{"formula": "hexagonal O4SiTi", "sg": "No. 187", "case": "+3% uniaxial deformation along [1-100], cell otherwise fixed", "xc": "PET-OMAD-S (machine-learned potential)", "lowest optical phonon frequency at Γ (imaginary shown as negative) [1/cm]": 44.89}
{"formula": "tetragonal Al2BaO6Ti", "sg": "No. 123", "xc": "MACE-MPA-0 (machine-learned potential)", "lowest optical phonon frequency at Γ (imaginary shown as negative) [1/cm]": -313.0}
{"formula": "wurtzite InP", "xc": "PET-OMAD-S (machine-learned potential)", "lowest optical phonon frequency at Γ (imaginary shown as negative) [1/cm]": 52.06}
{"formula": "hexagonal CGe", "sg": "No. 194", "xc": "GFN1-xTB (tight binding)", "remark": "doubtful: it relaxed to a cell whose proportions differ from the given one's by over 8%", "lowest optical phonon frequency at Γ (imaginary shown as negative) [1/cm]": 19.19}
{"formula": "wurtzite CdSe", "case": "under uniaxial strain of -1.5% in the [11-20] direction", "xc": "Stillinger-Weber (force field)", "lowest optical phonon frequency at Γ (imaginary shown as negative) [1/cm]": 73.54}
{"formula": "MgCdWGeO6", "sg": "R3", "xc": "PET-OMat-S (machine-learned potential)", "lowest optical phonon frequency at Γ (imaginary shown as negative) [1/cm]": 53.05}
{"formula": "Ru3O4", "sg": "Fd-3m", "xc": "CHGNet 0.3.0 (machine-learned potential)", "lowest optical phonon frequency at Γ (imaginary shown as negative) [1/cm]": -99.11}
{"formula": "orthorhombic I4SSe", "sg": "No. 65", "xc": "rev-vdW-DF2", "lowest optical phonon frequency at Γ (imaginary shown as negative) [1/cm]": -150.6}
{"formula": "tetragonal ordered ZnSe0.5Te0.5", "sg": "No. 115", "case": "under uniaxial strain of -1% in the [110] direction", "xc": "PBE", "lowest optical phonon frequency at Γ (imaginary shown as negative) [1/cm]": 53.38}
{"formula": "Sc2InN3", "sg": "P-3m1", "xc": "PBE", "lowest optical phonon frequency at Γ (imaginary shown as negative) [1/cm]": 112.2, "mean clamped-ion dielectric constant": 9.552, "static refractive index n(0) averaged over directions": 3.091}
{"formula": "cubic ordered Si0.375Ge0.625", "sg": "No. 215", "xc": "PBE", "lowest optical phonon frequency at Γ (imaginary shown as negative) [1/cm]": 88.61}
{"formula": "BSbO4", "sg": "I41/amd", "xc": "r2SCAN+D3(BJ)", "lowest optical phonon frequency at Γ (imaginary shown as negative) [1/cm]": 148.5, "mean clamped-ion dielectric constant": 4.117, "static refractive index n(0) averaged over directions": 2.029, "signed birefringence (nε − nω)": -0.021}
{"formula": "rhombohedral Bi", "sg": "R-3m", "case": "at 1.5 GPa", "xc": "SevenNet-l3i5 (machine-learned potential)", "lowest optical phonon frequency at Γ (imaginary shown as negative) [1/cm]": 64.05}
{"formula": "tetragonal Hf2KLaSe6", "sg": "No. 123", "xc": "r2SCAN", "lowest optical phonon frequency at Γ (imaginary shown as negative) [1/cm]": -80.57}
{"formula": "Cd2Ga2O5", "sg": "P-3m1", "case": "at 2 GPa", "xc": "LDA", "lowest optical phonon frequency at Γ (imaginary shown as negative) [1/cm]": 55.40}
{"formula": "PbGe2SiO8", "sg": "Cmm2", "xc": "PBEsol", "lowest optical phonon frequency at Γ (imaginary shown as negative) [1/cm]": 95.71}
{"formula": "hcp Os", "case": "(11-20)-plane biaxial strain: +3%, cell clamped out of plane", "xc": "SevenNet-l3i5 (machine-learned potential)", "lowest optical phonon frequency at Γ (imaginary shown as negative) [1/cm]": 101.6}
{"formula": "LiHTa2O6", "sg": "R3", "xc": "PBE", "lowest optical phonon frequency at Γ (imaginary shown as negative) [1/cm]": -1435}
{"formula": "GaScO3", "sg": "R-3c", "xc": "PBEsol", "lowest optical phonon frequency at Γ (imaginary shown as negative) [1/cm]": -103.7}
{"formula": "monoclinic HfO7Si2Zn", "sg": "No. 5", "xc": "MACE-MPA-0 (machine-learned potential)", "lowest optical phonon frequency at Γ (imaginary shown as negative) [1/cm]": -29.39}
{"formula": "Al4P2AsSb", "sg": "P-42m", "case": "-2.4% uniaxial strain along [110]", "xc": "MACE-MPA-0 (machine-learned potential)", "lowest optical phonon frequency at Γ (imaginary shown as negative) [1/cm]": 86.77}
{"formula": "Hg2Zn2SSe3", "sg": "Pm", "xc": "Stillinger-Weber (force field)", "lowest optical phonon frequency at Γ (imaginary shown as negative) [1/cm]": 55.24}
{"formula": "tetragonal HgSeTe2Zn2", "sg": "No. 119", "xc": "MACE-MPA-0 (machine-learned potential)", "lowest optical phonon frequency at Γ (imaginary shown as negative) [1/cm]": 27.76}
{"formula": "rhombohedral ordered Hg0.5Zn0.5S", "sg": "No. 160", "xc": "PBE", "lowest optical phonon frequency at Γ (imaginary shown as negative) [1/cm]": 40.56}
{"formula": "rhombohedral Mg2O6SiTi", "sg": "No. 146", "case": "under uniaxial strain of +2% in the [0001] direction", "xc": "rigid-ion Morse (force field)", "lowest optical phonon frequency at Γ (imaginary shown as negative) [1/cm]": 188.3}
{"formula": "trigonal Bi2LaLi3", "sg": "No. 164", "case": "-1% (0001) biaxial strain", "xc": "PBE+D3(BJ)", "lowest optical phonon frequency at Γ (imaginary shown as negative) [1/cm]": 67.91}
{"formula": "trigonal Hg6S5Se", "sg": "No. 164", "xc": "MACE-MPA-0 (machine-learned potential)", "lowest optical phonon frequency at Γ (imaginary shown as negative) [1/cm]": -132.5}
{"formula": "monoclinic ordered Sn0.5Ge0.4Si0.1", "sg": "No. 8", "xc": "LDA", "lowest optical phonon frequency at Γ (imaginary shown as negative) [1/cm]": 44.09}
{"formula": "tetragonal Ge2LaNi2", "sg": "No. 139", "case": "+1% uniaxial deformation along [001], cell otherwise fixed", "xc": "PET-OMat-S (machine-learned potential)", "lowest optical phonon frequency at Γ (imaginary shown as negative) [1/cm]": 55.61}
{"formula": "PbGaSnH", "sg": "P3m1", "xc": "PBE", "remark": "doubtful", "lowest optical phonon frequency at Γ (imaginary shown as negative) [1/cm]": -67.46}
{"formula": "KNaCl2", "sg": "R-3m", "xc": "PBE", "lowest optical phonon frequency at Γ (imaginary shown as negative) [1/cm]": 103.9}
{"formula": "triclinic AsBiF12Li2", "sg": "No. 2", "xc": "PBE", "lowest optical phonon frequency at Γ (imaginary shown as negative) [1/cm]": 46.23, "mean clamped-ion dielectric constant": 2.148}